When monoclinic RbSc5Te4Se4 [No. 8] is calculated with LDA (remark: doubtful: it includes the strain energy of another functional's geometry), the enthalpy of mixing ΔH_mix from the C2/m end members RbSc5Te8 and RbSc5Se8 is 12.44 meV atom⁻¹.